Computed values

magnesium rhodium silicide (MgRhSi) in Pnma, orthorhombic; r2SCAN meta-GGA; net spin moment 0.0 μ_B/atom
zirconium osmium phosphide (ZrOsP) in P-62m, hexagonal; r²SCAN+rVV10; net spin moment 0.0 μ_B/atom
strontium nickel vanadium oxide (SrNi2V2O8) in I41cd, tetragonal; r²SCAN+U; net spin moment 0.0 μ_B/atom
CaZnSi2As4 in I-4, tetragonal; r2SCAN meta-GGA; net spin moment 0.0 μ_B/atom
hafnium nitride (Hf2N) in P-3m1, trigonal; r2SCAN meta-GGA; net spin moment 0.0 μ_B/atom
SrLaAl4 in R-3m; r2SCAN meta-GGA; net spin moment 0.0 μ_B/atom
Fe3SnSi in R-3m; r2SCAN meta-GGA; net spin moment 1.3 μ_B/atom
Ca2Rh3Si in R-3m; r2SCAN meta-GGA; net spin moment 0.0 μ_B/atom
MgCdSeS in P3m1, trigonal; r²SCAN+rVV10; net spin moment 0.0 μ_B/atom
Sr-Pt-Bi compound SrPt2Bi2 in P21/m, monoclinic; r2SCAN meta-GGA; net spin moment 0.0 μ_B/atom
Sr-Ir compound Sr3Ir in Cmcm, orthorhombic; optB86b-vdW; net spin moment 0.0 μ_B/atom
chromium nitride (CrN2) in P63/mmc, hexagonal; r2SCAN meta-GGA; net spin moment 0.0 μ_B/atom